At the DD-r2SCAN level, the H interstitial (H_i) in alpha-quartz SiO2 (total magnetic moment 1 μB for q = 0 and 0 μB for q = -1) (remark: one charge is never the lowest (negative U); such values missed their lab check) shows a FWHM at 0 K of the luminescence from electron capture by a centre of charge 0 of 0.57 eV and a photoluminescence linewidth at 0 K for recombination of a valence-band hole with the defect in charge state -1 of 0.78 eV. At the DD-r2SCAN level, W on Hf's site in monoclinic HfO2 (P21/c) (net spin 0 μB at charge +2 and 1 μB at charge +1) (remark: the host also self-traps holes; such values missed their lab check) shows a photoluminescence linewidth at 0 K for recombination of a valence-band hole with the defect in charge state +1 of 0.54 eV. According to HSE06, the Pt interstitial (Pt_i) in 4H-SiC (total magnetic moment 0 μB for q = +2 and 1 μB for q = +1) (remark: such values missed their lab check) has a FWHM at 0 K of the luminescence from electron capture by a centre of charge +2 of 0.29 eV. At the r2SCAN level, a vacancy of Ga in beta-Ga2O3 (C2/m) (on the Ga site with 4 O neighbours at a mean 1.84 Å, net spin 2 μB at charge -1 and 1 μB at charge -2, in a metastable form at charge -2) (remark: one charge is never the lowest (negative U); such values missed their lab check) shows a FWHM at 0 K of the luminescence from electron capture by a centre of charge -1 of 0.41 eV. At the HSE06 level, Sb at a substitutional site (Sb_C) in C (#227) (total magnetic moment 0 μB for q = +1 and 1 μB for q = 0) (remark: such values missed their lab check) shows a photoluminescence linewidth at 0 K for recombination of a valence-band hole with the defect in charge state 0 of 0.25 eV. At the DD-r2SCAN level, Cu on Hf's site in HfZrO4 (Pc) (net spin 1 μB at charge -2 and 0 μB at charge -3) (remark: the host also self-traps holes; such values missed their lab check) shows a photoluminescence linewidth at 0 K for recombination of a valence-band hole with the defect in charge state -3 of 0.51 eV. At the HISS level, the Ru interstitial (Ru_i) in sapphire (Al2O3) (total magnetic moment 0 μB for q = +2 and 1 μB for q = +1) (remark: such values missed their lab check) shows a FWHM at 0 K of the luminescence from electron capture by a centre of charge +2 of 0.83 eV and a photoluminescence linewidth at 0 K for recombination of a valence-band hole with the defect in charge state +1 of 0.85 eV. At the DD-r2SCAN level, the H interstitial (H_i) in diamond cubic Si (μ_tot(q = 0) = 1 μB, μ_tot(q = -1) = 0 μB, q = 0 in a metastable atomic configuration) (remark: one charge is never the lowest (negative U); such values missed their lab check) shows a FWHM at 0 K of the luminescence from electron capture by a centre of charge 0 of 0.15 eV and a photoluminescence linewidth at 0 K for recombination of a valence-band hole with the defect in charge state -1 of 0.13 eV. At the HISS level, Co on Zr's site in monoclinic ZrO2 (P21/c) (net spin 5 μB at charge +2 and 4 μB at charge +1) (remark: the same atoms are lower as another defect; the spin is unsure; such values missed their lab check) shows a FWHM at 0 K of the luminescence from electron capture by a centre of charge +2 of 0.50 eV. At the DD-r2SCAN level, an oxygen divacancy (v_O–v_O) in bixbyite In2O3 (μ_tot(q = +3) = 1 μB, μ_tot(q = +2) = 0 μB, q = +3 in a metastable atomic configuration) (remark: one charge is never the lowest (negative U); the pair isn't bound at some charges; the host also self-traps holes; such values missed their lab check) shows a photoluminescence linewidth at 0 K for recombination of a valence-band hole with the defect in charge state +2 of 0.39 eV. At the r2SCAN level, the C interstitial (C_i) in zinc-blende SiGe (ordered-alloy cell, N↑ − N↓ equivalent to 1 μB with defect charge +1 and 0 μB with defect charge 0) (remark: such values missed their lab check) shows a FWHM at 0 K of the luminescence from electron capture by a centre of charge +1 of 0.12 eV. According to DD-r2SCAN, a missing N atom (v_N) in β-Si3N4 (N site, CN = 3 (Si), d_avg = 1.74 Å, M = 0 μB (q = -1), 1 μB (q = -2), metastable at q = -2) (remark: such values missed their lab check) has a photoluminescence linewidth at 0 K for recombination of a valence-band hole with the defect in charge state -2 of 0.63 eV. At the HSE06 level, a Re-on-Ga substitution (Re_Ga) in zinc-blende GaAs (total magnetic moment 1 μB for q = +1 and 0 μB for q = 0) (remark: such values missed their lab check) shows a FWHM at 0 K of the luminescence from electron capture by a centre of charge +1 of 0.10 eV and a photoluminescence linewidth at 0 K for recombination of a valence-band hole with the defect in charge state 0 of 0.10 eV. At the HSE06 level, technetium incorporated on the gallium sublattice in gallium nitride (μ_tot(q = +1) = 1 μB, μ_tot(q = 0) = 0 μB) (remark: such values missed their lab check) shows a photoluminescence linewidth at 0 K for recombination of a valence-band hole with the defect in charge state 0 of 0.42 eV. According to r2SCAN, the Zn interstitial (Zn_i) in diamond-cubic Ge (total magnetic moment 1 μB for q = +1 and 0 μB for q = 0) (remark: such values missed their lab check) has a FWHM at 0 K of the luminescence from electron capture by a centre of charge +1 of 0.03 eV and a photoluminescence linewidth at 0 K for recombination of a valence-band hole with the defect in charge state 0 of 0.03 eV. At the HISS level, an Al-on-Si substitution (Al_Si) in zircon-type HfSiO4 (total magnetic moment 1 μB for q = 0 and 0 μB for q = -1) (remark: the same atoms are lower as another defect; such values missed their lab check) shows a FWHM at 0 K of the luminescence from electron capture by a centre of charge 0 of 0.61 eV. At the DD-r2SCAN level, a missing O atom (v_O) in cubic Y2O3 (total magnetic moment 1 μB for q = +1 and 0 μB for q = 0) (remark: such values missed their lab check) shows a FWHM at 0 K of the luminescence from electron capture by a centre of charge +1 of 0.47 eV. At the HSE06 level, a missing N atom (v_N) in wurtzite AlN (total magnetic moment 1 μB for q = +2 and 0 μB for q = +1) (remark: such values missed their lab check) shows a FWHM at 0 K of the luminescence from electron capture by a centre of charge +2 of 0.55 eV.